Ru1 Ti1 V2 (space group #71) | PET-MAD-S 1.6 (machine-learned potential) | min. optical phonon freq. at Γ (imag. as negative): 187.2 cm-1
C1 N3 Ta1 Ti3 (space group #123) | PBEsol | min. optical phonon freq. at Γ (imag. as negative): 193.7 cm-1
Si6 Ta2 W1 (space group #21) | r2SCAN | min. optical phonon freq. at Γ (imag. as negative): 129.3 cm-1
MnCo2Al (space group Fm-3m), +0.8% biaxial strain in the (001) plane | HSE12s (remark: doubtful) | min. optical phonon freq. at Γ (imag. as negative): 170.8 cm-1
Pt1 S3 Se1 Sn1 (space group #8) | rVV10 | min. optical phonon freq. at Γ (imag. as negative): 84.72 cm-1
Al1 H5 K2 (space group #123) | HSE06 | min. optical phonon freq. at Γ (imag. as negative): 97.72 cm-1
Hg3 Se1 Te3 Zn1 (space group #25), biaxial ε∥ = +1.6%, (001) plane | PBEsol | min. optical phonon freq. at Γ (imag. as negative): 21.27 cm-1
ZnInGe3 (space group Cm) | r2SCAN | min. optical phonon freq. at Γ (imag. as negative): 22.48 cm-1
RuGe2 (space group C2/m), -0.5% uniaxial strain along [100] | PET-MAD-S 1.6 (machine-learned potential) | min. optical phonon freq. at Γ (imag. as negative): 104.0 cm-1
Be1 Mg1 Te4 Zn2 (space group #156) | SevenNet-0 (machine-learned potential) | min. optical phonon freq. at Γ (imag. as negative): 32.89 cm-1
Ru2 Si1 (space group #225) | PBEsol | min. optical phonon freq. at Γ (imag. as negative): 190.3 cm-1
Ge3 Pb1 Si2 (space group #156) | HSE06 | min. optical phonon freq. at Γ (imag. as negative): 26.79 cm-1
cadmium nitride (space group #164), constrained to the Ca3N2 lattice | r2SCAN | min. optical phonon freq. at Γ (imag. as negative): -140.1 cm-1
Ga1 Rh6 Sn4 Zn1 (space group #191) | r2SCAN | min. optical phonon freq. at Γ (imag. as negative): -104.5 cm-1
P4 Zr3 (space group #220) | r2SCAN | min. optical phonon freq. at Γ (imag. as negative): 113.3 cm-1
Al2 Mo1 Zn1 (space group #139) | SevenNet-l3i5 (machine-learned potential) | min. optical phonon freq. at Γ (imag. as negative): 140.5 cm-1